Calculated properties

crystal & symmetry & case & theory & result & experiment \\
\hline
ordered CuZn$_{0.5}$Cd$_{0.5}$GaS$_{3}$ & P1, No. 1 & +2.4% equibiaxial strain in (001), other strain components zero & r2SCAN meta-GGA & computed E$_{g}$ 0.6 eV & - \\
Al$_{4}$CuPt$_{5}$ & P4/mmm, No. 123 & at the lattice parameters of Ni$_{5}$CuAl$_{4}$ & DFT-LDA & density of electronic states g(E) within roughly 0.2 eV on either side of the Fermi level 0.336 states/eV per atom & - \\
bismuth-IV & - & +1.5% uniaxial deformation along [001] & HSE06 hybrid DFT & computed E$_{g}$ 0.0 eV & Bi (phase not stated): band gap = 0.8 eV (monolayer, planar honeycomb bonded to SiC(0001), topologically nontrivial gap) \\
NiPt$_{2}$Sn & P4/mmm, No. 123 & - & HSE06 hybrid DFT & single-crystal elastic constant C13 168.5 GPa; single-crystal elastic constant C33 305.6 GPa; single-crystal elastic constant C44 82.95 GPa; VRH Poisson's ratio 0.329; longitudinal wave speed c$_{L}$ in a polycrystal 4.526 km/s; S-wave velocity of the polycrystalline material 2.288 km/s & - \\
YNi4Cd & F-43m & +0.5% biaxial strain in the (001) plane & GGA-PBEsol & computed E$_{g}$ 0.0 eV & - \\
calcium selenide (CaSe) & Pm-3m, No. 221 & - & WC & computed E$_{g}$^dir 0.654 eV & CaSe (NaCl structure, Fm-3m): smallest direct gap = 4.9 eV (2 K, at X) \\
Mg2Y6N & Fm-3m & - & r2SCAN meta-GGA & VRH Poisson's ratio 0.213; longitudinal wave speed c$_{L}$ in a polycrystal 5.017 km/s; S-wave velocity of the polycrystalline material 3.030 km/s; elastic-constant Debye temperature T$_{D}$ 332.9 K & - \\
Al$_{4}$HfIr$_{5}$ & P4/mmm, No. 123 & - & HSE06 hybrid DFT & computed E$_{g}$ 0.0 eV & - \\